DFT results

Formula; Symmetry; Theory; Magnetization M [Bohr magnetons per atom]
LiSc4Zn3; I4/mmm; DFT (r2SCAN); 0.00